First-principles data

at 0 K, r2SCAN gives KTh2Si6N11 (P4bm) a maximum rij^S of 4.10 pm/V, a largest n³r at constant strain of 45.4 pm/V and a n³r^S/ε in the optimum orientation (ε ∥ applied field) of 3.23 pm/V. at 0 K, the Pockels tensor predicts that paracelsian (Al2BaSi2O8) has a maximum rij^S of 0.00 pm/V, a maximum ratio of clamped n³r to the dielectric constant in the field direction of 0.00 pm/V and a clamped n³r along the optimal direction of 0.0 pm/V. at 0 K, r2SCAN+rVV10 predicts that BaSr3SnS5 (P1) has a maximum rij^S of 10.28 pm/V, a clamped n³r along the optimal direction of 125.3 pm/V and a maximum ratio of clamped n³r to the dielectric constant in the field direction of 7.07 pm/V. at 0 K, r2SCAN predicts that CaInF3 (R3m) has a maximum rij^S of 3.89 pm/V, a maximum ratio of clamped n³r to the dielectric constant in the field direction of 2.03 pm/V and a clamped n³r along the optimal direction of 21.4 pm/V. at 0 K, r2SCAN gives LiAg2VS4 (Pmn21) a maximum rij^S of 2.97 pm/V, a largest n³r at constant strain of 74.1 pm/V and a n³r^S/ε in the optimum orientation (ε ∥ applied field) of 5.96 pm/V. at 0 K, r2SCAN gives KBaInTe2 (R3m) a maximum rij^S of 12.18 pm/V, a largest n³r at constant strain of 185.4 pm/V and a maximum ratio of clamped n³r to the dielectric constant in the field direction of 15.58 pm/V. at 0 K, r2SCAN+rVV10 gives ordered As2Te1.5S1.5 (P1) a maximum rij^S of 10.59 pm/V, a largest n³r at constant strain of 380.3 pm/V and a n³r^S/ε in the optimum orientation (ε ∥ applied field) of 25.41 pm/V. at 0 K, r2SCAN+rVV10 gives AlGaSe3 (Cc) a maximum rij^S of 7.16 pm/V, a largest n³r at constant strain of 113.7 pm/V and a n³r^S/ε in the optimum orientation (ε ∥ applied field) of 10.28 pm/V. at 0 K, r2SCAN gives K6Ta3Nb3O12(BO3)4 (Pm) a maximum rij^S of 32.79 pm/V, a maximum ratio of clamped n³r to the dielectric constant in the field direction of 3.70 pm/V and a clamped n³r along the optimal direction of 273.9 pm/V. at 0 K, r2SCAN gives WScN3 (R3c) a maximum rij^S of 14.05 pm/V, a maximum ratio of clamped n³r to the dielectric constant in the field direction of 16.23 pm/V and a clamped n³r along the optimal direction of 442.2 pm/V. at 0 K, the Pockels tensor gives AgNbO3 (C2/m) a maximum rij^S of 0.00 pm/V, a maximum ratio of clamped n³r to the dielectric constant in the field direction of 0.00 pm/V and a clamped n³r along the optimal direction of 0.0 pm/V. at 0 K, r2SCAN gives NdNaF4 (P3) a maximum rij^S of 1.24 pm/V, a clamped n³r along the optimal direction of 4.3 pm/V and a maximum ratio of clamped n³r to the dielectric constant in the field direction of 0.61 pm/V.